DFT results

Within r2SCAN+rVV10, AgCdGaTe3 (No. 8) is found to have a calculated density of 5.88 g/cm^3, a decomposition energy (negative if stable) of 22 meV per atom and a cohesive energy (E_coh) of 2.86 eV atom⁻¹.